Relaxed structures from a DFT study of these cases:
- a 2-atom Ni cluster on β-Si3N4(10-10) with 4.5 NH2 and 4.5 NH per nm²
- a single Ni adatom on β-Si3N4(10-10) with 4.5 NH2 and 4.5 NH per nm²
- a 3-atom Ni cluster on β-Si3N4(10-10) with 4.5 NH2 and 4.5 NH per nm²
- a 4-atom Ni cluster on β-Si3N4(10-10) with 4.5 NH2 and 4.5 NH per nm²
- a 5-atom Ni cluster on β-Si3N4(10-10) with 4.5 NH2 and 4.5 NH per nm²
- a 6-atom Ni cluster on β-Si3N4(10-10) with 4.5 NH2 and 4.5 NH per nm²

They can include metastable forms and reference structures, such as a clean host or a free molecule. Learned potentials proposed many of the starting structures, and made any amorphous part.

A slab (H30N54Ni2Si36, net moment 2 μB), relaxed in r2SCAN+rVV10 with the first 48 atoms held:
122
Lattice="11.5584 0 0 -1.5723 11.451 0 0 0 27.6" pbc="T T F"
H 10.956 0.417 2
H 8.768 2.326 2
H 6.58 4.234 2
H 4.391 6.142 2
H 2.203 8.051 2
H 0.014 9.96 2
H 4.838 0.961 3.159
H 2.649 2.87 3.159
H 0.461 4.778 3.159
H 9.831 6.686 3.159
H 7.642 8.595 3.159
H 5.454 10.504 3.159
Si 10.872 0.317 3.477
Si 8.683 2.225 3.477
Si 6.495 4.134 3.477
Si 4.306 6.042 3.477
Si 2.118 7.951 3.477
Si -0.071 9.859 3.477
N 5.232 0.477 3.956
N 9.247 0.663 3.975
N 3.044 2.386 3.956
N 7.058 2.571 3.975
N 0.855 4.294 3.956
N 4.87 4.48 3.975
N 10.225 6.203 3.956
N 2.681 6.388 3.975
N 8.037 8.111 3.956
N 0.493 8.297 3.975
N 5.848 10.02 3.956
N 9.863 10.205 3.975
N 0.355 1.511 4.179
N 9.725 3.42 4.179
N 7.536 5.328 4.179
N 5.348 7.237 4.179
N 3.159 9.145 4.179
N 0.971 11.054 4.179
Si 1.998 1.186 4.629
Si -0.19 3.095 4.629
Si 9.18 5.004 4.629
Si 6.991 6.912 4.629
Si 4.803 8.82 4.629
Si 2.614 10.729 4.629
Si 6.138 1.516 4.997
Si 3.95 3.425 4.997
Si 1.761 5.333 4.997
Si -0.427 7.242 4.997
Si 8.943 9.15 4.997
Si 6.754 11.059 4.997
N 5.062 2.505 5.947
N 2.875 4.411 5.929
N 0.688 6.322 5.933
N 10.06 8.227 5.95
N 7.251 0.597 5.952
N 7.869 10.137 5.95
N 2.127 1.287 6.356
N -0.042 3.232 6.365
N 9.293 5.112 6.359
N 7.087 6.998 6.357
N 4.9 8.894 6.355
N 2.722 10.803 6.356
Si 3.228 0.339 7.306
Si 1.034 2.251 7.301
Si 10.402 4.169 7.303
Si 8.211 6.083 7.309
Si 6.021 7.981 7.313
Si 3.837 9.878 7.313
Si 3.012 4.55 7.639
Si 0.815 6.485 7.646
Si 7.366 0.725 7.684
Si 5.188 2.632 7.673
Si 10.187 8.37 7.679
Si 7.985 10.268 7.682
N 4.625 4.212 8.131
N 2.441 6.111 8.072
N 8.995 0.386 8.169
N 6.807 2.302 8.17
N 0.268 8.036 8.152
N 9.617 9.928 8.168
N 0.13 1.207 8.316
N 4.107 1.444 8.302
N 9.497 3.125 8.325
N 1.969 3.321 8.335
N -0.235 5.253 8.331
N 9.17 7.12 8.298
N 6.953 9.04 8.285
N 4.735 10.97 8.285
N 7.317 5.053 8.375
N 5.133 6.96 8.406
N 2.961 8.843 8.393
N 0.757 10.763 8.357
Si 10.079 1.565 8.848
Si 3.483 7.258 8.844
H 2.567 2.718 8.904
Si 7.89 3.475 8.86
Si 5.689 5.373 8.858
H 10.655 5.736 8.933
Si 1.338 9.219 8.9
Si -0.864 11.106 8.852
H 4.357 1.072 9.209
H 8.796 7.292 9.222
H 6.756 9.041 9.275
H 4.737 10.791 9.279
Ni 0.841 4.26 9.741
N 10.071 1.331 10.548
N 5.632 5.05 10.548
N 3.243 6.9 10.495
N 7.914 3.244 10.559
N 1.353 9.203 10.603
N -0.886 10.915 10.556
H 2.531 6.232 10.784
H 4.703 5.095 10.947
H 9.156 1.501 10.952
H 10.736 1.951 11.017
H 7.05 3.507 11.017
H 8.707 3.657 11.039
H 1.815 8.403 11.01
H 0.463 9.393 11.047
H 9.785 11.215 10.953
H -0.145 11.417 11.034
H 6.265 5.587 11.129
H 3.757 7.297 11.263
Ni 0.594 4.194 11.854

A slab (H30N54Ni2Si36, net moment 2 μB), relaxed in r2SCAN+rVV10 with the first 48 atoms held:
122
Lattice="11.5584 0 0 -1.5723 11.451 0 0 0 27.6" pbc="T T F"
H 10.956 0.417 2
H 8.768 2.326 2
H 6.58 4.234 2
H 4.391 6.142 2
H 2.203 8.051 2
H 0.014 9.96 2
H 4.838 0.961 3.159
H 2.649 2.87 3.159
H 0.461 4.778 3.159
H 9.831 6.686 3.159
H 7.642 8.595 3.159
H 5.454 10.504 3.159
Si 10.872 0.317 3.477
Si 8.683 2.225 3.477
Si 6.495 4.134 3.477
Si 4.306 6.042 3.477
Si 2.118 7.951 3.477
Si -0.071 9.859 3.477
N 5.232 0.477 3.956
N 9.247 0.663 3.975
N 3.044 2.386 3.956
N 7.058 2.571 3.975
N 0.855 4.294 3.956
N 4.87 4.48 3.975
N 10.225 6.203 3.956
N 2.681 6.388 3.975
N 8.037 8.111 3.956
N 0.493 8.297 3.975
N 5.848 10.02 3.956
N 9.863 10.205 3.975
N 0.355 1.511 4.179
N 9.725 3.42 4.179
N 7.536 5.328 4.179
N 5.348 7.237 4.179
N 3.159 9.145 4.179
N 0.971 11.054 4.179
Si 1.998 1.186 4.629
Si -0.19 3.095 4.629
Si 9.18 5.004 4.629
Si 6.991 6.912 4.629
Si 4.803 8.82 4.629
Si 2.614 10.729 4.629
Si 6.138 1.516 4.997
Si 3.95 3.425 4.997
Si 1.761 5.333 4.997
Si -0.427 7.242 4.997
Si 8.943 9.15 4.997
Si 6.754 11.059 4.997
N 2.875 4.416 5.948
N 0.687 6.323 5.938
N 10.059 8.231 5.938
N 7.867 10.135 5.949
N 7.251 0.594 5.952
N 5.062 2.506 5.951
N 2.113 1.262 6.358
N -0.06 3.192 6.36
N 9.329 5.134 6.366
N 7.104 7.011 6.358
N 4.899 8.899 6.356
N 2.714 10.799 6.357
Si 3.228 0.338 7.317
Si 1.044 2.247 7.31
Si 10.408 4.159 7.307
Si 8.213 6.07 7.305
Si 6.021 7.982 7.309
Si 3.836 9.884 7.314
Si 7.371 0.729 7.682
Si 5.183 2.639 7.682
Si 3 4.549 7.673
Si 0.822 6.47 7.655
Si 10.188 8.386 7.655
Si 7.989 10.275 7.676
N 2.439 6.126 8.137
N 0.258 8.038 8.091
N 9.628 9.943 8.139
N 9.003 0.386 8.168
N 6.81 2.297 8.166
N 4.619 4.213 8.169
N 4.121 1.435 8.291
N 9.509 3.108 8.326
N 1.921 3.355 8.306
N 7.311 5.026 8.328
N -0.217 5.231 8.348
N 9.142 7.15 8.333
N 6.976 9.026 8.294
N 4.76 10.955 8.283
N 0.153 1.211 8.365
N 5.136 6.953 8.378
N 2.957 8.864 8.409
N 0.778 10.762 8.407
Si 10.086 1.555 8.861
Si 7.896 3.468 8.857
H 0.397 4.626 8.901
Si 5.705 5.377 8.867
Si 3.511 7.278 8.873
Si 1.315 9.173 8.865
Si -0.857 11.096 8.881
H 8.493 7.617 8.966
H 2.225 2.957 9.186
H 6.666 9.135 9.25
H 4.265 1.154 9.25
H 4.691 10.845 9.284
Ni 10.061 5.994 9.725
N 1.204 8.798 10.534
N 10.059 1.335 10.567
N 7.881 3.204 10.555
N 5.734 5.139 10.565
N 3.469 6.963 10.565
N -0.922 10.836 10.57
H 0.261 8.719 10.899
H 9.17 1.645 10.956
H 10.792 1.845 11.048
H 6.961 3.365 10.952
H 8.532 3.84 11.029
H 4.873 5.391 11.036
H 6.537 5.545 11.039
H 2.552 7.134 10.966
H 9.763 11.105 11.009
H 4.167 7.446 11.117
H -0.139 11.154 11.122
H 1.776 9.321 11.183
Ni 9.683 6.105 11.831

A slab (H30N54Ni2Si36, net moment 2 μB), relaxed in r2SCAN+rVV10 with the first 48 atoms held:
122
Lattice="11.5584 0 0 -1.5723 11.451 0 0 0 27.6" pbc="T T F"
H 10.956 0.417 2
H 8.768 2.326 2
H 6.58 4.234 2
H 4.391 6.142 2
H 2.203 8.051 2
H 0.014 9.96 2
H 4.838 0.961 3.159
H 2.649 2.87 3.159
H 0.461 4.778 3.159
H 9.831 6.686 3.159
H 7.642 8.595 3.159
H 5.454 10.504 3.159
Si 10.872 0.317 3.477
Si 8.683 2.225 3.477
Si 6.495 4.134 3.477
Si 4.306 6.042 3.477
Si 2.118 7.951 3.477
Si -0.071 9.859 3.477
N 5.232 0.477 3.956
N 9.247 0.663 3.975
N 3.044 2.386 3.956
N 7.058 2.571 3.975
N 0.855 4.294 3.956
N 4.87 4.48 3.975
N 10.225 6.203 3.956
N 2.681 6.388 3.975
N 8.037 8.111 3.956
N 0.493 8.297 3.975
N 5.848 10.02 3.956
N 9.863 10.205 3.975
N 0.355 1.511 4.179
N 9.725 3.42 4.179
N 7.536 5.328 4.179
N 5.348 7.237 4.179
N 3.159 9.145 4.179
N 0.971 11.054 4.179
Si 1.998 1.186 4.629
Si -0.19 3.095 4.629
Si 9.18 5.004 4.629
Si 6.991 6.912 4.629
Si 4.803 8.82 4.629
Si 2.614 10.729 4.629
Si 6.138 1.516 4.997
Si 3.95 3.425 4.997
Si 1.761 5.333 4.997
Si -0.427 7.242 4.997
Si 8.943 9.15 4.997
Si 6.754 11.059 4.997
N 7.253 0.596 5.94
N 5.064 2.499 5.94
N 2.881 4.417 5.945
N 0.684 6.325 5.944
N 10.057 8.237 5.947
N 7.869 10.146 5.946
N 2.106 1.268 6.353
N -0.08 3.177 6.356
N 9.307 5.095 6.36
N 7.112 6.999 6.364
N 4.925 8.907 6.362
N 2.743 10.831 6.361
Si 3.245 0.373 7.313
Si 1.057 2.272 7.311
Si 10.434 4.182 7.313
Si 8.249 6.092 7.312
Si 6.059 8.01 7.315
Si 3.865 9.914 7.313
Si 7.389 0.735 7.658
Si 5.194 2.642 7.659
Si 3.009 4.549 7.675
Si 0.815 6.466 7.667
Si 10.191 8.383 7.672
Si 8.005 10.291 7.671
N 9.023 0.419 8.145
N 6.839 2.315 8.109
N 4.672 4.232 8.12
N 2.462 6.145 8.112
N 0.27 8.05 8.144
N 9.639 9.962 8.143
N 4.153 1.449 8.281
N 1.962 3.352 8.274
N -0.227 5.262 8.304
N 9.147 7.171 8.306
N 6.972 9.074 8.305
N 4.792 10.973 8.283
N 0.165 1.248 8.393
N 9.535 3.159 8.398
N 7.359 5.057 8.392
N 5.166 6.983 8.411
N 2.977 8.883 8.397
N 0.783 10.791 8.385
Si 7.891 3.469 8.824
Si 5.716 5.402 8.827
Si 3.518 7.297 8.828
Si 10.095 1.578 8.855
Si 1.337 9.217 8.853
Si -0.847 11.122 8.862
H 7.332 8.63 9.14
H 0.053 4.887 9.203
H 9.49 6.739 9.154
H 5.001 10.636 9.211
H 3.924 1.5 9.267
H 1.992 3.222 9.29
N 7.634 3.241 10.524
N 10.049 1.309 10.564
N 5.563 5.276 10.582
N 3.369 7.024 10.568
N 1.287 8.954 10.566
N -0.895 10.847 10.568
H 7.148 2.413 10.832
H 6.13 4.49 10.909
Ni 3.595 5.043 10.901
H 2.455 7.384 10.867
H 0.357 9.139 10.935
H 9.145 1.373 11.005
H 5.926 6.104 11.048
H 9.754 11.08 10.953
H 10.72 1.847 11.101
H 4.059 7.541 11.108
H 1.927 9.554 11.077
H -0.202 11.385 11.08
H 8.319 3.543 11.201
Ni 2.512 3.311 11.679

A slab (H30N54Ni2Si36, net moment 2 μB), relaxed in r2SCAN+rVV10 with the first 48 atoms held:
122
Lattice="11.5584 0 0 -1.5723 11.451 0 0 0 27.6" pbc="T T F"
H 10.956 0.417 2
H 8.768 2.326 2
H 6.58 4.234 2
H 4.391 6.142 2
H 2.203 8.051 2
H 0.014 9.96 2
H 4.838 0.961 3.159
H 2.649 2.87 3.159
H 0.461 4.778 3.159
H 9.831 6.686 3.159
H 7.642 8.595 3.159
H 5.454 10.504 3.159
Si 10.872 0.317 3.477
Si 8.683 2.225 3.477
Si 6.495 4.134 3.477
Si 4.306 6.042 3.477
Si 2.118 7.951 3.477
Si -0.071 9.859 3.477
N 5.232 0.477 3.956
N 9.247 0.663 3.975
N 3.044 2.386 3.956
N 7.058 2.571 3.975
N 0.855 4.294 3.956
N 4.87 4.48 3.975
N 10.225 6.203 3.956
N 2.681 6.388 3.975
N 8.037 8.111 3.956
N 0.493 8.297 3.975
N 5.848 10.02 3.956
N 9.863 10.205 3.975
N 0.355 1.511 4.179
N 9.725 3.42 4.179
N 7.536 5.328 4.179
N 5.348 7.237 4.179
N 3.159 9.145 4.179
N 0.971 11.054 4.179
Si 1.998 1.186 4.629
Si -0.19 3.095 4.629
Si 9.18 5.004 4.629
Si 6.991 6.912 4.629
Si 4.803 8.82 4.629
Si 2.614 10.729 4.629
Si 6.138 1.516 4.997
Si 3.95 3.425 4.997
Si 1.761 5.333 4.997
Si -0.427 7.242 4.997
Si 8.943 9.15 4.997
Si 6.754 11.059 4.997
N 7.254 0.595 5.927
N 5.065 2.503 5.927
N 2.877 4.408 5.949
N 7.866 10.14 5.948
N 0.691 6.322 5.956
N 10.059 8.234 5.955
N 2.104 1.289 6.359
N -0.101 3.183 6.358
N 9.274 5.082 6.359
N 7.1 6.992 6.359
N 4.92 8.917 6.36
N 2.756 10.863 6.366
Si 3.222 0.355 7.313
Si 1.024 2.265 7.306
Si 10.396 4.172 7.317
Si 8.217 6.074 7.318
Si 6.031 7.983 7.308
Si 3.838 9.899 7.313
Si 7.393 0.74 7.637
Si 5.2 2.652 7.637
Si 3.004 4.541 7.674
Si 0.817 6.459 7.688
Si 10.186 8.368 7.688
Si 7.99 10.274 7.673
N 6.834 2.313 8.042
N 9.008 0.407 8.133
N 4.649 4.205 8.133
N 2.454 6.099 8.176
N 0.262 8.032 8.182
N 9.609 9.941 8.172
N 4.146 1.444 8.322
N 1.982 3.302 8.294
N -0.225 5.234 8.285
N 9.123 7.161 8.289
N 2.929 8.84 8.324
N 6.916 9.081 8.299
N 0.717 10.769 8.324
N 4.785 10.968 8.323
N 0.124 1.249 8.377
N 9.502 3.163 8.418
N 7.331 5.055 8.418
N 5.138 6.955 8.375
Si 7.846 3.456 8.846
Si 10.057 1.575 8.866
Si 5.68 5.391 8.865
Si 3.499 7.304 8.861
Si 1.333 9.244 8.864
Si -0.884 11.125 8.861
H 3.506 1.91 8.963
H 5.344 10.399 8.957
H 1.649 3.435 9.239
H 7.168 8.716 9.207
H -0.334 5.157 9.285
H 9.218 6.913 9.263
Ni 5.002 0.192 9.689
N 7.54 3.081 10.484
N 9.997 1.277 10.563
N 5.392 5.276 10.561
N 3.298 7.285 10.568
N 1.251 9.141 10.617
N -0.863 10.92 10.566
H 6.872 2.355 10.722
H 5.573 4.359 10.948
H 1.579 8.224 10.926
H 0.297 9.332 10.931
H 9.071 1.367 10.962
H 3.677 6.453 11.005
H 3.658 8.119 11.031
H 9.824 11.175 11.014
H -0.079 11.384 11.026
H 10.645 1.813 11.126
H 5.861 5.964 11.137
H 7.94 3.537 11.287
Ni 2.483 10.56 11.348

A slab (H30N54Ni2Si36, net moment 2 μB), relaxed in r2SCAN+rVV10 with the first 48 atoms held:
122
Lattice="11.5584 0 0 -1.5723 11.451 0 0 0 27.6" pbc="T T F"
H 10.956 0.417 2
H 8.768 2.326 2
H 6.58 4.234 2
H 4.391 6.142 2
H 2.203 8.051 2
H 0.014 9.96 2
H 4.838 0.961 3.159
H 2.649 2.87 3.159
H 0.461 4.778 3.159
H 9.831 6.686 3.159
H 7.642 8.595 3.159
H 5.454 10.504 3.159
Si 10.872 0.317 3.477
Si 8.683 2.225 3.477
Si 6.495 4.134 3.477
Si 4.306 6.042 3.477
Si 2.118 7.951 3.477
Si -0.071 9.859 3.477
N 5.232 0.477 3.956
N 9.247 0.663 3.975
N 3.044 2.386 3.956
N 7.058 2.571 3.975
N 0.855 4.294 3.956
N 4.87 4.48 3.975
N 10.225 6.203 3.956
N 2.681 6.388 3.975
N 8.037 8.111 3.956
N 0.493 8.297 3.975
N 5.848 10.02 3.956
N 9.863 10.205 3.975
N 0.355 1.511 4.179
N 9.725 3.42 4.179
N 7.536 5.328 4.179
N 5.348 7.237 4.179
N 3.159 9.145 4.179
N 0.971 11.054 4.179
Si 1.998 1.186 4.629
Si -0.19 3.095 4.629
Si 9.18 5.004 4.629
Si 6.991 6.912 4.629
Si 4.803 8.82 4.629
Si 2.614 10.729 4.629
Si 6.138 1.516 4.997
Si 3.95 3.425 4.997
Si 1.761 5.333 4.997
Si -0.427 7.242 4.997
Si 8.943 9.15 4.997
Si 6.754 11.059 4.997
N 7.256 0.602 5.948
N 2.872 4.417 5.948
N 7.864 10.138 5.947
N 5.068 2.505 5.959
N 0.687 6.337 5.966
N 10.066 8.237 5.966
N 2.102 1.291 6.337
N 4.941 8.896 6.34
N 2.74 10.824 6.338
N -0.08 3.185 6.359
N 9.291 5.08 6.361
N 7.11 6.985 6.359
Si 3.238 0.379 7.287
Si 1.032 2.25 7.298
Si 10.4 4.154 7.309
Si 8.212 6.057 7.308
Si 6.027 7.964 7.304
Si 3.844 9.873 7.26
Si 7.352 0.674 7.675
Si 5.089 2.533 7.72
Si 2.967 4.495 7.68
Si 0.789 6.438 7.707
Si 10.173 8.335 7.707
Si 7.954 10.228 7.676
N 8.982 0.353 8.158
N 6.764 2.223 8.228
N 4.591 4.148 8.173
N 2.413 6.06 8.182
N 2.928 8.797 8.238
N 9.571 9.89 8.184
N 0.673 10.735 8.199
N 0.11 1.205 8.338
N 1.922 3.296 8.338
N 7.285 5.008 8.348
N -0.256 5.213 8.322
N 5.111 6.915 8.344
N 9.13 7.107 8.322
N 0.249 8.011 8.276
N 6.94 9.004 8.318
N 4.776 10.887 8.255
N 4.075 1.361 8.359
N 9.479 3.1 8.35
Si 10.045 1.528 8.825
Si 7.856 3.456 8.821
Si 5.642 5.342 8.824
Si 3.472 7.267 8.794
Si 1.36 9.273 8.791
Si -0.902 11.082 8.78
H 2.439 2.731 9.012
H 0.154 4.728 9.113
H 9.528 6.623 9.118
H 7.387 8.5 9.075
H 4.878 10.643 9.232
Ni 4.311 0.245 9.966
Ni 6.247 1.772 10.289
N 1.733 9.771 10.442
N 9.897 1.394 10.542
N 5.55 5.197 10.546
N 3.24 7.247 10.514
N -0.894 10.847 10.502
N 7.644 3.226 10.551
H 9.287 0.684 10.921
H 4.912 4.515 10.93
H 3.043 6.343 10.918
H 2.27 9.07 10.942
H 9.767 10.628 10.907
H 1.117 0.131 11.046
H 8.477 2.872 11.016
H 7.232 4.032 11.016
H 0.894 9.993 10.972
H 5.414 0.582 11.075
H 10.697 1.55 11.133
H 5.589 6.024 11.119
H 3.942 7.712 11.074

A slab (H30N54Ni2Si36, net moment 2 μB), relaxed in PBEsol with the first 48 atoms held:
122
Lattice="11.5584 0 0 -1.5723 11.451 0 0 0 27.6" pbc="T T F"
H 10.956 0.417 2
H 8.768 2.326 2
H 6.58 4.234 2
H 4.391 6.142 2
H 2.203 8.051 2
H 0.014 9.96 2
H 4.838 0.961 3.159
H 2.649 2.87 3.159
H 0.461 4.778 3.159
H 9.831 6.686 3.159
H 7.642 8.595 3.159
H 5.454 10.504 3.159
Si 10.872 0.317 3.477
Si 8.683 2.225 3.477
Si 6.495 4.134 3.477
Si 4.306 6.042 3.477
Si 2.118 7.951 3.477
Si -0.071 9.859 3.477
N 5.232 0.477 3.956
N 9.247 0.663 3.975
N 3.044 2.386 3.956
N 7.058 2.571 3.975
N 0.855 4.294 3.956
N 4.87 4.48 3.975
N 10.225 6.203 3.956
N 2.681 6.388 3.975
N 8.037 8.111 3.956
N 0.493 8.297 3.975
N 5.848 10.02 3.956
N 9.863 10.205 3.975
N 0.355 1.511 4.179
N 9.725 3.42 4.179
N 7.536 5.328 4.179
N 5.348 7.237 4.179
N 3.159 9.145 4.179
N 0.971 11.054 4.179
Si 1.998 1.186 4.629
Si -0.19 3.095 4.629
Si 9.18 5.004 4.629
Si 6.991 6.912 4.629
Si 4.803 8.82 4.629
Si 2.614 10.729 4.629
Si 6.138 1.516 4.997
Si 3.95 3.425 4.997
Si 1.761 5.333 4.997
Si -0.427 7.242 4.997
Si 8.943 9.15 4.997
Si 6.754 11.059 4.997
N 7.257 0.602 5.945
N 5.064 2.5 5.946
N 2.882 4.418 5.954
N 0.686 6.327 5.951
N 10.061 8.241 5.953
N 7.873 10.151 5.952
N 2.109 1.268 6.358
N -0.077 3.178 6.362
N 9.312 5.096 6.367
N 7.117 7.001 6.372
N 4.929 8.908 6.368
N 2.752 10.837 6.367
Si 3.252 0.379 7.323
Si 1.065 2.277 7.324
Si 10.441 4.186 7.327
Si 8.256 6.098 7.324
Si 6.067 8.017 7.328
Si 3.873 9.92 7.326
Si 7.394 0.737 7.67
Si 5.199 2.648 7.67
Si 3.012 4.552 7.691
Si 0.819 6.471 7.678
Si 10.195 8.387 7.683
Si 8.009 10.294 7.683
N 6.846 2.32 8.122
N 4.679 4.239 8.134
N 2.466 6.151 8.127
N 9.029 0.423 8.162
N 0.275 8.056 8.16
N 9.645 9.967 8.158
N 4.161 1.45 8.302
N 1.958 3.36 8.3
N -0.232 5.273 8.335
N 9.151 7.174 8.34
N 6.986 9.068 8.342
N 4.812 10.963 8.314
N 0.173 1.253 8.414
N 9.545 3.166 8.427
N 7.367 5.064 8.415
N 5.174 6.991 8.434
N 2.985 8.887 8.415
N 0.791 10.798 8.406
Si 7.897 3.473 8.849
Si 10.102 1.58 8.883
Si 5.719 5.407 8.855
Si 3.523 7.299 8.854
Si 1.345 9.221 8.877
Si -0.84 11.125 8.889
H 9.604 6.661 9.102
H 7.473 8.533 9.068
H 0.117 4.847 9.198
H 5.169 10.514 9.158
H 3.927 1.506 9.297
H 2.026 3.206 9.333
N 10.059 1.303 10.598
N 7.621 3.242 10.556
N 5.592 5.288 10.622
N 3.366 7.055 10.606
N 1.288 8.963 10.599
N -0.891 10.85 10.602
H 7.126 2.402 10.849
H 6.176 4.481 10.922
H 2.436 7.447 10.882
H 0.342 9.188 10.947
H 9.139 1.385 11.03
Ni 3.655 5.122 11.003
H 9.739 11.113 10.963
H 10.729 1.868 11.13
H 6.005 6.122 11.059
H 4.063 7.611 11.119
H 1.93 9.587 11.097
H -0.204 11.425 11.102
H 8.315 3.537 11.242
Ni 2.602 3.343 11.509

A slab (H30N54Ni2Si36, net moment 2 μB), relaxed in rev-vdW-DF2 with the first 48 atoms held:
122
Lattice="11.5584 0 0 -1.5723 11.451 0 0 0 27.6" pbc="T T F"
H 10.956 0.417 2
H 8.768 2.326 2
H 6.58 4.234 2
H 4.391 6.142 2
H 2.203 8.051 2
H 0.014 9.96 2
H 4.838 0.961 3.159
H 2.649 2.87 3.159
H 0.461 4.778 3.159
H 9.831 6.686 3.159
H 7.642 8.595 3.159
H 5.454 10.504 3.159
Si 10.872 0.317 3.477
Si 8.683 2.225 3.477
Si 6.495 4.134 3.477
Si 4.306 6.042 3.477
Si 2.118 7.951 3.477
Si -0.071 9.859 3.477
N 5.232 0.477 3.956
N 9.247 0.663 3.975
N 3.044 2.386 3.956
N 7.058 2.571 3.975
N 0.855 4.294 3.956
N 4.87 4.48 3.975
N 10.225 6.203 3.956
N 2.681 6.388 3.975
N 8.037 8.111 3.956
N 0.493 8.297 3.975
N 5.848 10.02 3.956
N 9.863 10.205 3.975
N 0.355 1.511 4.179
N 9.725 3.42 4.179
N 7.536 5.328 4.179
N 5.348 7.237 4.179
N 3.159 9.145 4.179
N 0.971 11.054 4.179
Si 1.998 1.186 4.629
Si -0.19 3.095 4.629
Si 9.18 5.004 4.629
Si 6.991 6.912 4.629
Si 4.803 8.82 4.629
Si 2.614 10.729 4.629
Si 6.138 1.516 4.997
Si 3.95 3.425 4.997
Si 1.761 5.333 4.997
Si -0.427 7.242 4.997
Si 8.943 9.15 4.997
Si 6.754 11.059 4.997
N 7.253 0.597 5.95
N 5.065 2.501 5.951
N 2.883 4.418 5.956
N 0.685 6.326 5.956
N 10.058 8.237 5.958
N 7.869 10.146 5.957
N 2.105 1.267 6.363
N -0.08 3.178 6.366
N 9.307 5.095 6.37
N 7.112 6.999 6.375
N 4.925 8.908 6.372
N 2.743 10.831 6.371
Si 3.253 0.383 7.334
Si 1.066 2.282 7.331
Si 10.442 4.191 7.335
Si 8.257 6.102 7.333
Si 6.067 8.019 7.336
Si 3.873 9.924 7.334
Si 7.402 0.749 7.675
Si 5.205 2.657 7.677
Si 3.02 4.562 7.693
Si 0.829 6.481 7.685
Si 10.204 8.397 7.69
Si 8.018 10.304 7.688
N 6.856 2.334 8.127
N 4.687 4.251 8.146
N 2.479 6.163 8.135
N 9.04 0.438 8.164
N 0.288 8.069 8.165
N 9.657 9.981 8.162
N 4.162 1.462 8.309
N 1.97 3.364 8.302
N -0.218 5.277 8.332
N 9.156 7.185 8.334
N 6.981 9.087 8.333
N 4.802 10.987 8.309
N 0.183 1.269 8.444
N 7.378 5.078 8.446
N 2.995 8.904 8.45
N 0.8 10.813 8.437
N 9.555 3.181 8.453
N 5.184 7.003 8.463
Si 10.107 1.591 8.904
Si 7.904 3.482 8.872
Si 5.728 5.417 8.878
Si 3.53 7.311 8.876
Si 1.35 9.232 8.902
Si -0.835 11.136 8.911
H 0.048 4.906 9.246
H 9.49 6.753 9.196
H 7.335 8.643 9.181
H 3.924 1.514 9.302
H 2.003 3.215 9.327
H 4.999 10.653 9.251
N 10.042 1.298 10.619
N 7.623 3.232 10.576
N 5.579 5.29 10.647
N 3.371 7.038 10.628
N 1.28 8.952 10.623
N -0.902 10.839 10.623
H 7.124 2.395 10.869
H 2.444 7.407 10.917
H 9.12 1.346 11.046
H 6.15 4.489 10.966
H 0.334 9.138 10.978
H 9.728 11.07 10.993
Ni 3.617 5.072 11.084
H 5.968 6.123 11.104
H 1.912 9.565 11.148
H -0.221 11.396 11.15
H 10.698 1.851 11.177
H 4.063 7.581 11.161
H 8.305 3.527 11.271
Ni 2.554 3.277 11.623
